| crystal | space group | system | theory | electron affinity χ [eV] |
|---|---|---|---|---|
| GaAlSe3 | Cc | (010) surface, ending in half a plane of Ga2Se2 over AlSe2, from the bulk band edges | r2SCAN+rVV10 | 4.36 |
| Ga<sub>7</sub>Te<sub>10</sub> | R32 | (01-12) surface plane, terminated by 2 Te, with 2 Ga beneath, from the bulk band edges | HSE06 | 3.97 |
| Ga<sub>2</sub>Sr<sub>2</sub>S<sub>5</sub> | Pbca | (100) surface plane, terminated by a half-occupied layer of Sr<sub>2</sub>S<sub>2</sub>, with Ga, S, S, Ga, S, Sr<sub>2</sub>S<sub>2</sub>, S, Ga, S, S, Ga, Sr<sub>2</sub>S<sub>2</sub> and Ga beneath, from the bulk band edges | HSE06 | 1.54 |
| ordered Sr<sub>0.25</sub>Ca<sub>0.75</sub>Te | Cmmm | (221) surface plane, Ca<sub>2</sub>Te<sub>2</sub>-terminated, with SrCaTe<sub>2</sub> beneath, from the bulk band edges | r2SCAN+rVV10 | 2.89 |
| Cu<sub>8</sub>Sr<sub>16</sub>O<sub>23</sub> | P-1 | (010) surface plane, terminated by O (out of SrO), with Cu, Sr (out of SrO), O (out of SrO), O, Sr, O, Sr (out of SrO) and Cu beneath, from the bulk band edges | r2SCAN | 3.26 |
| CdI2-type magnesium iodide | P-3m1 | (10-11) surface plane, I-terminated, with Mg beneath, from the bulk band edges | HSE06 | 3.00 |
| FeSnF6 | P-1 | (110) surface, ending in F over 2 F, from the bulk band edges | r2SCAN+U | 5.17 |
| CuScOSe | P4/nmm | (101) surface, ending in Se over CuO, from the bulk band edges | HSE06 | 3.73 |